Si0.5Ge0.5(100)-(2×1), with one H on each dimer atom, C atom (in C3H7O2; bonded to 2 H and 2 C) of reacted EtCOOH (turned into C3H7O2 (with H from the slab, on Si)), coverage 0.82 per nm² by HSE06 ΔSCF on r2SCAN+rVV10 geometries (remark: not checked against measurements; one random arrangement of the alloy; other products may be lower) -> core-level C 1s binding-energy shift (relative to C bonded to 2 H and 2 C in gaseous EtCOOH) -1.58 eV
clean amorphous InGaZnO4 surface, C atom (bonded to 2 H, C and Zn, and to Zn of the surface) of intact adsorbed ZnEt2, adsorption density 0.86 nm⁻² by r2SCAN ΔSCF on r2SCAN+rVV10 geometries (remark: not checked against measurements; one small patch, and a learned potential made the glass; at best metastable, as a reacted form is lower) -> core-level C 1s binding-energy shift (relative to C bonded to 2 H, C and Zn in gaseous ZnEt2) 0.83 eV, initial-state part of the C 1s shift (relative to C bonded to 2 H, C and Zn in gaseous ZnEt2) 2.28 eV, final-state (screening) part of the C 1s shift (relative to C bonded to 2 H, C and Zn in gaseous ZnEt2) -1.45 eV
Ir(111)-(2×2) with 0.25 ML of O in fcc sites, C atom (bonded to 2 H and C, and to Ir of the surface; one of 2 alike) of intact adsorbed C2H4, adsorption density 0.98 nm⁻² by PBEsol ΔSCF on r2SCAN+rVV10 geometries (remark: not checked against measurements) -> core-level C 1s binding-energy shift (relative to C bonded to 2 H and C in gaseous C2H4, after adding the adsorbate-free surface's work function) -1.53 eV
α-cristobalite SiO2(101) with 4.9 Q³ silanols/nm², C atom (in a molecule with no bond to the surface; bonded to 3 H and C; one of 4 alike) of intact adsorbed Si(OEt)4, adsorption density 0.61 nm⁻² by r2SCAN ΔSCF on r2SCAN+rVV10 geometries (remark: not checked against measurements) -> core-level C 1s binding-energy shift (relative to C bonded to 3 H and C in gaseous Si(OEt)4) 0.22 eV, initial-state part of the C 1s shift (relative to C bonded to 3 H and C in gaseous Si(OEt)4) 0.82 eV, final-state (screening) part of the C 1s shift (relative to C bonded to 3 H and C in gaseous Si(OEt)4) -0.60 eV
non-crystalline Al2O3 carrying 7.2 OH per nm² of surface, C atom (bonded to 2 O and C) of intact adsorbed acetic acid, adsorption density 0.90 nm⁻² by HSE06 ΔSCF on r2SCAN+rVV10 geometries (remark: not checked against measurements; one small patch, and a learned potential made the glass; the surface is metastable, as it has a lower form; less sure, as electrons probably drifted into a level that the hole pulls down) -> core-level C 1s binding-energy shift (relative to C bonded to 2 O and C in gaseous AcOH) -0.02 eV
bare Al(111) slab, C atom (bonded to 2 C and O) of intact adsorbed acetylacetone (enol), adsorption density 0.91 nm⁻² by RPBE ΔSCF on r2SCAN+rVV10 geometries (remark: not checked against measurements) -> core-level C 1s binding-energy shift (relative to C bonded to O and 2 C in gaseous Hacac, 1.25, 1.43 and 1.50 Å from its heavy neighbours, after adding the adsorbate-free surface's work function) -3.06 eV
bare Cu(111) slab, C atom (bonded to 3 H and C; one of 3 alike) of intact adsorbed tBuCOOH, adsorption density 1.14 nm⁻² by PBEsol ΔSCF on r2SCAN+rVV10 geometries (remark: not checked against measurements; the hole is probably overscreened in this small cell) -> core-level C 1s binding-energy shift (relative to C bonded to 3 H and C in gaseous tBuCOOH, after adding the adsorbate-free surface's work function) -0.79 eV
bare Mo(110), C atom (bonded to 3 H and Hf, and to 3 Mo of the surface) of intact adsorbed HfCp2Me2, coverage 0.89 per nm² by PBEsol ΔSCF on r2SCAN+rVV10 geometries (remark: not checked against measurements; partly dissociated, with a bond stretched by over 18%; at best metastable, as a reacted form is lower) -> core-level C 1s binding-energy shift (relative to C bonded to 3 H and Hf in gaseous HfCp2Me2, after adding the adsorbate-free surface's work function) 1.18 eV
adsorbate-free CoSi2(111) cut to expose an intact Si-Co-Si sandwich layer, C atom (in C2H5; bonded to 3 H and C; one of 2 alike) of reacted AlEt3 (split into C2H5Al (on Co and Si) and 2 × C2H5 (on Si)), adsorption density 0.91 nm⁻² by r2SCAN ΔSCF on r2SCAN+rVV10 geometries (remark: not checked against measurements; other products may be lower) -> core-level C 1s binding-energy shift (relative to C bonded to 3 H and C in gaseous AlEt3, after adding the adsorbate-free surface's work function) -0.91 eV, initial-state part of the C 1s shift (relative to C bonded to 3 H and C in gaseous AlEt3, after adding the adsorbate-free surface's work function) 1.05 eV, final-state (screening) part of the C 1s shift (relative to C bonded to 3 H and C in gaseous AlEt3, after adding the adsorbate-free surface's work function) -1.96 eV
bare W(110) slab, C atom (bonded to H and 2 C, and to W of the surface) of intact adsorbed Ru(EtCp)2, adsorption density 0.88 nm⁻² by RPBE ΔSCF on r2SCAN+rVV10 geometries (remark: not checked against measurements; partly dissociated, with a bond stretched by over 18%) -> core-level C 1s binding-energy shift (relative to C bonded to H, 2 C and Ru in gaseous Ru(EtCp)2, 1.43, 1.43 and 2.18 Å from its heavy neighbours, after adding the adsorbate-free surface's work function) -1.16 eV
4H-SiC, V_C defect, 4H polytype, charge +2, on the C site with 4 Si at 1.89 Å, atom: C with 4 Si at 1.85 to 1.92 Å, 3.1 Å from the defect by r2SCAN ΔSCF (remark: such values missed their lab check) -> core-level C 1s binding-energy shift (relative to the same site in the perfect crystal) 0.95 eV, core-level C 1s binding-energy shift (relative to the mean over C's sites in the perfect crystal) 0.98 eV, initial-state part of the C 1s shift (relative to the same site in the perfect crystal) 1.06 eV, final-state (screening) part of the C 1s shift (relative to the same site in the perfect crystal) -0.11 eV
a-HfO2 with F coverage of 6.7 nm⁻², C atom (in C2H3O2; bonded to 3 H and C) of reacted acetic acid (split into C2H3O2 (on Hf) and H (on O)), adsorption density 0.84 nm⁻² by HSE06 ΔSCF on r2SCAN+rVV10 geometries (remark: not checked against measurements; one small patch, and a learned potential made the glass; the surface is metastable, as it has a lower form; other products may be lower) -> core-level C 1s binding-energy shift (relative to C bonded to 3 H and C in gaseous AcOH) -0.45 eV